compound	space group	functional	mean atomic volume [Å3/atom]
Fe4Zn	Fmmm, no. 69	DFT (r2SCAN)	12.1
GaNi3Sc4	Im-3m, no. 229	DFT (r2SCAN)	16.4
Ba3InO	Pm-3m	DFT (r2SCAN)	33.2
Hf2NbTc3	P4/mmm, no. 123	DFT (r2SCAN)	16.7